First-principles data

[ωB97M-V//ωB97X-D3(BJ)] reactant complex of the gas-phase reaction Hf(CH3CH(CH3)O)4 + SiH3NHSiH3 → Hf(CH3CH(CH3)O)3(N(SiH3)2) + CH3CH(CH3)OH, singlet; second reactant: a molecular model of an imide bridge; surface modeled: silicon nitride (remark: not checked against measurements): enthalpy minus the summed enthalpies of the isolated reactants, all at 298 K = -64.4 kJ mol⁻¹